Computed values

Crystal & System & Method & Remark & Result \\
\hline
Ge(110), with one F on each top Ge atom & etch step (*Ge)GeF3 + HF(g) → *GeH + GeF4(g) (HF breaking the last Ge-Ge back bond; once the site has reacted with 2 F2), 1.36 nm² cell & transition-state theory on HSE06-D3(BJ)//r²SCAN+rVV10 with a ωB97M-V cluster correction & r2SCAN+rVV10 missed its lab check on barriers & log base 10 of the number of barrier crossings per second per open site from the gas at 25 °C and 1 Torr -31.4; log base 10 of the number of barrier crossings per second per open site from the gas at 250 °C and 1 Torr -16.8; log base 10 of the number of barrier crossings per second per open site from the gas at 600 °C and 1 Torr -8.8; base-10 logarithm of the first-order rate constant in s⁻¹ for reaction of the adsorbed reactant at 25 °C -25.4; base-10 logarithm of the first-order rate constant in s⁻¹ for reaction of the adsorbed reactant at 250 °C -9.5 \\
α-cristobalite SiO2(101) with 4.9 single silanols per nm² & reaction O-H* + SiF4 → O-SiF3* + HF (first ligand exchange), 1.63 nm² cell & transition-state theory on r²SCAN+rVV10 & this method missed its lab check on barriers & decadic logarithm of the rate of passage over the barrier (s⁻¹ per empty site) starting from gas at 1 Torr and 100 °C -5.3; decadic logarithm of the rate of passage over the barrier (s⁻¹ per empty site) starting from gas at 1 Torr and 200 °C -4.1; decadic logarithm of the rate of passage over the barrier (s⁻¹ per empty site) starting from gas at 1 Torr and 300 °C -3.3; decadic logarithm of the rate of passage over the barrier (s⁻¹ per empty site) starting from gas at 1 Torr and 400 °C -2.7; log10 of the first-order rate constant in s⁻¹ for barrier crossing from the adsorbed state at 100 °C 1.3; log10 of the first-order rate constant in s⁻¹ for barrier crossing from the adsorbed state at 200 °C 3.3 \\
H/Si(110) at a coverage of one H on every top-layer Si atom & etch step (*Si)(*SiH)2SiBr + HBr(g) → (*SiH)2SiBr2 + *SiH (HBr breaking the Si-Si back bond), 1.25 nm² cell & transition-state theory on r²SCAN+rVV10 & this method missed its lab check on barriers & log base 10 of the number of barrier crossings per second per open site from the gas at 25 °C and 1 Torr -32.6; log base 10 of the number of barrier crossings per second per open site from the gas at 250 °C and 1 Torr -17.2; log base 10 of the number of barrier crossings per second per open site from the gas at 600 °C and 1 Torr -8.8; base-10 logarithm of the first-order rate constant in s⁻¹ for reaction of the adsorbed reactant at 25 °C -26.0; base-10 logarithm of the first-order rate constant in s⁻¹ for reaction of the adsorbed reactant at 250 °C -9.4 \\